Computed values

Task: estimate the transition-state theory on r²SCAN+rVV10 result for the reaction O-SiH2Me* + O3 → O-SiHMe(OOOH)* (oxidant's insertion; following O-H* + SiH3Me → O-SiH2Me* + H2; the grafted Si is bonded to one O of the surface) on α-cristobalite SiO₂(101) terminated by 4.9 non-geminal single silanol groups per nm² (cell cross-section 1.63 nm² parallel to the surface) (remark: not checked against measurements; one determinant describes ozone poorly).
Answer: log10 of the rate constant of crossing the barrier in s⁻¹ (from the adsorbed state, 300 °C) 9.8 and log10 of the rate constant of crossing the barrier in s⁻¹ (from the adsorbed state, 400 °C) 10.0